H abstraction from adsorbed BH2OC(CF3)(CHC(CF3)(O)), giving BHOC(CF3)(CHC(CF3)(O))* + H*, on Rh(100) by optB88-vdW//rev-vdW-DF2 (remark: not checked against measurements; a lower, chelated state may have been missed) → Δ_rE for separately adsorbed species -0.33 eV